DFT results

1. the gas-phase reaction MoOCl4 + SiF(OH)(OSiH3)2 → MoO(OSiF(OSiH3)2)Cl3 + HCl, second reactant: a molecular model of a silanol beside a fluoride; surface modeled: silica: PBE0-D3(BJ)//ωB97X-D3(BJ) (remark: not checked against measurements) enthalpy of the singlet transition state relative to the separated reactants at 298 K 5.2 kJ/mol
2. the gas-phase reaction Pb(OMe)4 → PbH(OMe)3 + HCHO: r2SCAN-D4//PBE0-D3(BJ) (remark: not checked against measurements) ΔH^‡(298 K), single step 158.7 kJ/mol
3. gas-phase reaction Si(CH3)3(OCH3) + cyclo[OSiH2OSiH2OSiH2] → Si(CH3)3(OSiH2OSiH2OSiH2OCH3), second reactant: a molecular model of a siloxane ring of three Si; surface modeled: silica: r2SCAN-D4//ωB97X-D3(BJ) (remark: not checked against measurements) enthalpy of the singlet transition state relative to the separated reactants at 298 K 94.4 kJ/mol
4. gas-phase reaction Al(CH3)3 + Si(NH2)4 → Al(NHSi(NH2)3)(CH3)2 + CH4, second reactant: a molecular model of an amino group; surface modeled: silicon nitride: PW6B95-D3(BJ)//ωB97X-D3(BJ) (remark: not checked against measurements) enthalpy of the singlet transition state relative to the separated reactants at 298 K 10.9 kJ/mol
5. gas-phase reaction Pt(CH3)2(cod) → Pt(cyclo[CH2CH2CHCHCH2CHCHCH])(CH3) + CH4, cod: 1,5-cyclooctadiene: CCSD(T)//PBE0-D3(BJ) (remark: the same calculation in ωB97M-V missed its lab check on main-group barriers; a bond opens before this saddle, over an unknown barrier) ΔH‡_298 (single step) 226.7 kJ/mol
6. gas-phase reaction Hf(CH3O)3Cp + cyclo[NHSiH2NHSiH2] → Hf(NHSiH2NHSiH2(cyclo[CHCHCHCHCH]))(CH3O)3, second reactant: a molecular model of a silazane ring of two Si; surface modeled: silicon nitride: PW6B95-D3(BJ)//ωB97X-D3(BJ) (remark: not checked against measurements; another of the model's groups binds in the highest saddle, which may lie too low; a structure keeps a stray imaginary mode) enthalpy of the singlet transition state relative to the separated reactants at 298 K 53.4 kJ/mol
7. gas-phase reaction TeCl2 + NH3 → TeCl(NH2) + HCl: PBE0-D3(BJ) (remark: not checked against measurements; the saddle lies below the separated products; the barrier from the reactants' complex may be much higher) single-step enthalpy of the transition state relative to separated reactants at 298 K 8.5 kJ/mol, entropic term ΔS‡ of the one-step barrier at 298 K and 1 bar, measured from separated reactants -151 J/(mol K)
8. gas-phase addition pathway from WOF4 + SiH4 to WH(SiH3O)F4: CCSD(T)//ωB97X-D3(BJ) (remark: not checked against measurements; its basis overbinds saddles with such heavy atoms, so the barrier is probably too low) enthalpy of the singlet transition state relative to the separated reactants at 298 K 114.2 kJ/mol
9. gas-phase reaction SiH3(OCH2CF3) → SiH2 + CF3CH2OH: PBE0-D3(BJ) (remark: not checked against measurements; the saddle lies below the separated products) ΔH^‡(298 K), single step 309.4 kJ/mol, ΔS‡ (298 K, 1 bar), one step 3 J/(mol K)
10. the gas-phase reaction Ir(hfac)(CO)2 + H2 → IrH(CO)2 + Hhfac, hfac: hexafluoroacetylacetonato: PBE0-D3(BJ)//ωB97M-V (remark: not checked against measurements; the saddle lies below the separated products; oxidative addition wasn't searched) single-step enthalpy of the transition state relative to separated reactants at 298 K 95.0 kJ/mol
11. gas-phase protolysis Rh(Me-amd)(CO)2 + CH3OH → Rh(CH3O)(CO)2 + HMe-amd, HMe-amd: N,N'-dimethylacetamidine, Me-amd: N,N'-dimethylacetamidinate: PW6B95-D3(BJ)//ωB97X-D3(BJ) (remark: the same calculation in ωB97M-V missed its lab check on activation energies; the saddle lies below the separated products) enthalpy of the singlet transition state relative to the separated reactants at 298 K 19.9 kJ/mol
12. the gas-phase reaction Zn(OiPr)2 → Zn(OH)(OiPr) + propene: ωB97M-V//PBE0-D3(BJ) (remark: not checked against measurements) ΔH^‡(298 K), single step 252.3 kJ/mol, Gibbs free energy of activation at 298 K and 1 bar (one step) 248 kJ/mol, Gibbs free energy of activation at 500 K and 1 bar (one step) 245 kJ/mol, Gibbs free energy of activation at 700 K and 1 bar (one step) 242 kJ/mol
13. gas-phase reaction Al(OiPr)3 → Al(OH)(OiPr)2 + propene: r2SCAN-D4//PBE0-D3(BJ) (remark: not checked against measurements) ΔH^‡(298 K), single step 237.8 kJ/mol
14. gas-phase reaction Zr(NMe2)3(NEtMe) → Zr(NHMe)(NMe2)3 + C2H4: ωB97M-V//PBE0-D3(BJ) (remark: not checked against measurements) ΔH^‡(298 K), single step 274.0 kJ/mol, Gibbs free energy of activation at 298 K and 1 bar (one step) 274 kJ/mol, Gibbs free energy of activation at 500 K and 1 bar (one step) 275 kJ/mol, Gibbs free energy of activation at 700 K and 1 bar (one step) 275 kJ/mol
15. the gas-phase abstraction Ru(chd)(CO)3 + CH3 → Ru(cyclo[CH2CHCHCHCHCH])(CO)3 + CH4, chd: 1,3-cyclohexadiene: r2SCAN-D4//ωB97X-D3(BJ) (remark: the same calculation in ωB97M-V missed its lab check on activation energies) ΔH‡(298 K) relative to separated reactants on the doublet surface 15.2 kJ/mol
16. Co(CH2CHCH2)(CO)3 + HCOOH → Co(HCOO)(CO)3 + CH3CHCH2 (gas-phase protonolysis): ωB97M-V//ωB97X-D3(BJ) (remark: this method missed its lab check on activation energies) enthalpy of the singlet transition state relative to the separated reactants at 298 K 116.0 kJ/mol
17. gas-phase reaction SiCl3(NHEt) → SiCl3(NH2) + C2H4: ωB97M(2)//PBE0-D3(BJ) (remark: not checked against measurements) ΔH^‡(298 K), single step 311.2 kJ/mol
18. gas-phase reaction AlMe2(OMe) → AlHMe2 + HCHO: ωB97M(2)//PBE0-D3(BJ) (remark: not checked against measurements; the saddle lies below the separated products) ΔH^‡(298 K), single step 189.4 kJ/mol
19. the gas-phase reaction Zr(NEt2)4 + H2S → Zr(NEt2)3(SH) + HNEt2: r2SCAN-D4//PBE0-D3(BJ) (remark: not checked against measurements; the barrier from the reactants' complex may be much higher) single-step enthalpy of the transition state relative to separated reactants at 298 K -9.5 kJ/mol
20. gas-phase reaction Se(OMe)2 + NH3 → Se(NH2)(OMe) + MeOH: r2SCAN-D4//PBE0-D3(BJ) (remark: not checked against measurements; the barrier from the reactants' complex may be much higher) single-step enthalpy of the transition state relative to separated reactants at 298 K 109.7 kJ/mol
21. gas-phase reaction AsH2(OEt) → AsH + EtOH: CCSD(T)//PBE0-D3(BJ) (remark: not checked against measurements; the products need a change of spin) ΔH^‡(298 K), single step 208.5 kJ/mol
22. ZrF4 + CH3OH → Zr(CH3O)F3 + HF (gas-phase protonolysis): CCSD(T)//ωB97X-D3(BJ) (remark: the same calculation in ωB97M-V missed its lab check on activation energies; the saddle lies below the separated products; its basis overbinds saddles with such heavy atoms, so the barrier is probably too low) enthalpy of the singlet transition state relative to the separated reactants at 298 K -11.0 kJ/mol
23. gas-phase reaction Hf(MeCp)2(CH3)2 + Si(NH2)4 → Hf(NHSi(NH2)3)(MeCp)(CH3)2 + MeCpH, second reactant: a molecular model of an amino group; surface modeled: silicon nitride; MeCpH: 1-methylcyclopentadiene: PBE0-D3(BJ)//ωB97X-D3(BJ) (remark: not checked against measurements; another of the model's groups binds in the highest saddle, which may lie too low) enthalpy of the singlet transition state relative to the separated reactants at 298 K 79.0 kJ/mol
24. gas-phase reaction Al(NMe2)3 + NH3 → Al(NH2)(NMe2)2 + HNMe2: r2SCAN-D4//PBE0-D3(BJ) (remark: not checked against measurements; the saddle lies below the separated products; the reactants first form a complex; the barrier from the reactants' complex may be much higher) single-step enthalpy of the transition state relative to separated reactants at 298 K -39.2 kJ/mol
25. gas-phase reaction GaMe2(OtBu) → GaMe2(OH) + Me2C=CH2: r2SCAN-D4//PBE0-D3(BJ) (remark: not checked against measurements) ΔH^‡(298 K), single step 228.0 kJ/mol
26. gas-phase reaction MoOCl4 + Si(OH)2(OSiH3)2 → Mo(OSi(OH)(OSiH3)2)(OH)Cl4, second reactant: a molecular model of a geminal silanol; surface modeled: silica: ωB97M-V//ωB97X-D3(BJ) (ωB97X-V for some structures) (remark: not checked against measurements) enthalpy of the singlet transition state relative to the separated reactants at 298 K 98.9 kJ/mol
27. gas-phase reaction RuCp2 + SiCl(OSiH3)3 → RuCpCl + Si(OSiH3)3(cyclo[CHCHCHCHCH]), second reactant: a molecular model of a chloride; surface modeled: silica: r2SCAN-D4//ωB97X-D3(BJ) (remark: not checked against measurements; the saddle lies below the separated products) enthalpy of the singlet transition state relative to the separated reactants at 298 K 206.3 kJ/mol
28. gas-phase reaction BeEt2 → BeHEt + C2H4: ωB97M-V//PBE0-D3(BJ) (remark: not checked against measurements) ΔH^‡(298 K), single step 134.0 kJ/mol, Gibbs free energy of activation at 298 K and 1 bar (one step) 139 kJ/mol, Gibbs free energy of activation at 500 K and 1 bar (one step) 142 kJ/mol, Gibbs free energy of activation at 700 K and 1 bar (one step) 145 kJ/mol
29. the gas-phase ligand exchange GeH4 + Zn(C2H5)2 → GeH3CH2CH3 + ZnH(C2H5): ωB97M-V//ωB97X-D3(BJ) (remark: not checked against measurements) enthalpy of the singlet transition state relative to the separated reactants at 298 K 150.4 kJ/mol
30. gas-phase reaction Co(EtCp)2 → Co + [CH3][CH2][C]1[CH][CH][CH][CH]1[CH]1[CH][CH][CH][C]1[CH2][CH3]: PBE0-D3(BJ) (remark: the same calculation in ωB97M-V missed its lab check on main-group barriers; the saddle lies below the separated products; a ground state's spin is unsure; a bond opens before this saddle, over an unknown barrier; the products need a change of spin) ΔH‡_298 (single step) 270.1 kJ/mol, entropy of activation at 298 K and 1 bar for a single step -1 J/(mol K)
31. gas-phase reaction Hf(MeCp)2Me(OMe) + NH3 → Hf(MeCp)Me(NH2)(OMe) + MeCpH: PBE0-D3(BJ) (remark: not checked against measurements; the barrier from the reactants' complex may be much higher) single-step enthalpy of the transition state relative to separated reactants at 298 K 118.3 kJ/mol, entropic term ΔS‡ of the one-step barrier at 298 K and 1 bar, measured from separated reactants -145 J/(mol K)
32. gas-phase reaction BiCl3 + HF → BiFCl2 + HCl: ωB97M-V//PBE0-D3(BJ) (remark: not checked against measurements; the barrier from the reactants' complex may be much higher) single-step enthalpy of the transition state relative to separated reactants at 298 K 36.6 kJ/mol, single-step Gibbs energy of the transition state relative to separated reactants at 298 K and 1 bar 76 kJ/mol, single-step Gibbs energy of the transition state relative to separated reactants at 500 K and 1 bar 104 kJ/mol, single-step Gibbs energy of the transition state relative to separated reactants at 700 K and 1 bar 132 kJ/mol